Computed values

[r²SCAN] Ca₃AlTi₂Si₃O₁₄F (P1̄, triclinic), (104̄) slab: ionization potential = 6.75 eV
[r²SCAN] potassium sulfite (P3̄m1, trigonal), (0001) slab: ionization potential = 3.66 eV
[r2SCAN+rVV10] Hg3TeS2 (Cc), (010) surface: ionization potential = 5.42 eV
[r2SCAN+rVV10] beta-GeS2 (P21/c), (001) surface: ionization potential = 6.74 eV
[r2SCAN+rVV10] PtICl (P1̄, triclinic), (100) slab: ionization potential = 5.96 eV
[r²SCAN] SrCu₂GeS₄ (I4̄2m, tetragonal), (001) slab: ionization potential = 5.33 eV
[r²SCAN] Sr₂CaP₂ (Pnma, orthorhombic), (101) slab: ionization potential = 2.17 eV
[r²SCAN] NaGdI₄ (P2/c, monoclinic), (010) slab: ionization potential = 6.50 eV
[r2SCAN+rVV10] Ag₂SnSeS₂ (Cmc2₁, orthorhombic), (100) slab: ionization potential = 5.63 eV
[r²SCAN] Sr₃Fe₂O₅ (Immm, orthorhombic), (001) slab: ionization potential = 2.18 eV
[r²SCAN] Na2Zn2O3 (P43212), (110) surface: ionization potential = 4.33 eV
[r²SCAN] Ca₅Ge₂N₆ (C2/c, monoclinic), (112̄) slab: ionization potential = 3.54 eV
[r²SCAN] PbY₁₆Zn₇S₃₂ (P4̄3m, cubic), (100) slab: ionization potential = 5.62 eV
[r2SCAN+U] Na₄Ni₅O₁₀ (P1̄, triclinic), (22̄1) slab: ionization potential = 4.93 eV
[r²SCAN] elpasolite Cs₂NaInF₆, (100) slab: ionization potential = 6.89 eV
[r2SCAN+rVV10] K₂SrCdSb₂ (Pmc2₁, orthorhombic), (010) slab: ionization potential = 2.02 eV
[r2SCAN+rVV10] Cd₂ZnSe₂S (Cmc2₁, orthorhombic), (100) slab: ionization potential = 6.11 eV
[r²SCAN] Y3Al3Cr2O12 (Ia-3d), (110) surface: ionization potential = 5.05 eV
[r2SCAN+rVV10] BiSiTe3 (P-31m), (0001) surface: ionization potential = 5.29 eV
[r2SCAN+rVV10] MgPSe2S (C2/m), (001) surface: ionization potential = 6.38 eV
[r²SCAN] NaCaAlF6 (P321), (03-32) surface: ionization potential = 7.40 eV
[r2SCAN+rVV10] La₂MoO₆ (I4₁/acd, tetragonal), (116) slab: ionization potential = 6.33 eV
[r²SCAN] CaYF₅ (C2/c, monoclinic), (100) slab: ionization potential = 8.80 eV
[r2SCAN+rVV10] AlTeBr (Pnnm, orthorhombic), (010) slab: ionization potential = 6.84 eV
[r2SCAN+rVV10] La₃CuGeSe₇ (P6₃, hexagonal), (101̄0) slab: ionization potential = 5.44 eV
[r²SCAN] Ba₂CdP₂ (Cmc2₁, orthorhombic), (130) slab: ionization potential = 3.18 eV
[r²SCAN] BaGa2As2 (P21/c), (121) surface: ionization potential = 3.87 eV
[r²SCAN] AuSeO3 (P-1), (010) surface: ionization potential = 6.27 eV
[r²SCAN] AgIn(SeO₄)₂ (C2/m, monoclinic), (001) slab: ionization potential = 6.12 eV
[r²SCAN] Sc₂SnO₅ (Cmcm, orthorhombic), (110) slab: ionization potential = 6.52 eV
[r2SCAN+rVV10] Rb₂AgErCl₆ (Fm3̄m, cubic), (110) slab (remark: 4f levels left out): ionization potential = 6.66 eV
[r2SCAN+U] Cu₂MgO₄ (I4₁/amd, tetragonal), (001) slab: ionization potential = 6.07 eV